Calculated properties

compound  space group  system  theory  Λ_median of heat-carrying phonons [nm]  v_median of heat-carrying phonons [km s⁻¹]  κ-weighted median phonon relaxation time [ps]
1T-HfS2  P-3m1  at 600 K  r²SCAN+rVV10  40  3.1  12
Bi2 Fe1 Pd1 Zr2  I4̄2d  at 600 kelvin  r2SCAN  29  2.2  11
defect chalcopyrite CdAl₂S₄  I4̄  at 600 kelvin  r2SCAN  61  2.6  23
As2 Mg1 O8 Zn2  P2₁/c  at 600 kelvin  r2SCAN  5.8  2.4  2.1